DFT results

Calculations on a (110) slab of tetragonal Ag5Al2 (space group No. 139) (4.3 Å film) with HSE06 hybrid DFT (remark: doubtful: it includes the strain energy of another functional's geometry) yield a surface energy of 0.94 J/m².
With DFT (PBEsol), we obtain for a (11-20) slab of trigonal Zn2Al3 (space group No. 164) (9.8 Å film) a surface energy of 0.99 J/m².